Calculated properties

chalcopyrite ZnSiAs2 (I-42d), -3% biaxial strain in the (100) plane; DFT (PBEsol) (remark: doubtful); strain normal to the (100) plane: 2.917 %